First-principles data

- V_O with 2 added H near the m-HfO2(001)/a-SiO2 interface, 2.0 Å from interface 1 on the amorphous SiO2 side: TASK (remark: one site in one model; one charge is only metastable; the passivant doesn't stay bonded at the defect; the same calculation in HSE06 missed its lab check) (+3/+2) charge transition level above the VBM of monoclinic HfO2 -0.07 eV